Calculated properties

Cd3BeSeTe3 (No. 25) was studied in ωB97X, where its atomic volume equals 30.3 Å³ per atom. lithium tantalum oxide (Li7TaO6) (No. 146) (under uniaxial strain of +2.4% in the [0001] direction) was studied in DFT (r2SCAN), where its elastic strain energy equals 2.501 meV per atom and its stress along the uniaxial loading direction (positive for tension) equals 3.634 GPa. Within DFT-PBEsol, Ca2Cl3F (No. 31) (remark: doubtful: the cell and its end members may not have kept one structure) is found to have a mixing enthalpy with respect to Pnma CaF2 and Pnma CaCl2 of 19.43 meV per atom. Within BEEF-vdW, the Ta-Pt compound TaPt (No. 123) is found to have a stiffness matrix element C13 of 166.5 GPa, a stiffness matrix element C33 of 405.8 GPa, a stiffness matrix element C44 of 148.3 GPa, a Poisson's ratio (Voigt–Reuss–Hill average) of 0.297, an isotropic aggregate VP of 4.530 km/s and a transverse sound velocity vt of the polycrystalline aggregate of 2.434 km/s. scandium gallium nitride (Sc2GaN3) (No. 156) (in the unit cell of In2GaN3) was studied in DFT (r2SCAN) (remark: without LO-TO splitting), where its highest optical phonon frequency at Γ equals 641 cm⁻¹. lanthanum hafnium zirconium oxide (La2HfZrO7) (No. 8) was studied in HSE06+BSE, where its refractive index at 589 nm including excitonic effects equals 1.974. the Rh-Pt-Ga compound Rh3PtGa2 (No. 10) (biaxial ε∥ = +1%, (001) plane) was studied in TM, where its N(E) within ~0.2 eV of EF equals 0.707 states/eV per atom. Within PET-OMat-S (machine-learned potential), HfAuAg (I4mm) is found to have a stiffness matrix element C44 of 53.62 GPa and a Poisson's ratio (Voigt–Reuss–Hill average) of 0.399. the Ca-Cd-Sn compound CaCdSn (No. 186) was studied in WC, where its N(E) within ~0.2 eV of EF equals 0.121 states/eV per atom. BeMg3S2Se2 (No. 160) was studied in r2SCAN+rVV10 (remark: doubtful: it includes the strain energy of another functional's geometry), where its enthalpy of formation equals -1.40 eV/atom. ZnSiN2 (No. 160) was studied in BLYP+D3(BJ) (remark: without LO-TO splitting), where its highest optical phonon frequency at Γ equals 999 cm⁻¹. Within DFT (LDA), GaGeSb (R-3m) is found to have a N(E) within ~0.2 eV of EF of 0.107 states/eV per atom, a Hill shear modulus of 33.54 GPa, a polycrystalline Young's modulus (Hill) of 84.47 GPa, a stiffness matrix element C11 of 102.8 GPa, a stiffness matrix element C12 of 37.18 GPa and a stiffness matrix element C13 of 29.87 GPa. Within hybrid DFT (HSE06), PbSiGe2 (No. 12) (under uniaxial strain of +3% in the [010] direction) is found to have an elastic strain energy of 7.101 meV per atom and a stress along the uniaxial loading direction (positive for tension) of 2.875 GPa. Within DFT-PBEsol, the Ta-Ni-Sn compound TaNi6Sn (No. 123) (biaxial ε∥ = +2%, (110) plane) is found to have a N(E) within ~0.2 eV of EF of 0.610 states/eV per atom, an elastic strain energy of 11.71 meV per atom and an average in-plane normal stress (+ tensile, − compressive) of 7.405 GPa. Within N12, hafnium vanadium palladium silicide (HfVPd2Si4) (No. 123) is found to have an atomic volume of 14.1 Å³ per atom. K2TlAsCl6 (No. 146) (biaxial ε∥ = +0.8%, (11-20) plane) was studied in hybrid DFT (HSE06), where its minimum optical phonon frequency ω_min at the Γ point (imaginary modes negative) equals 21.40 cm⁻¹.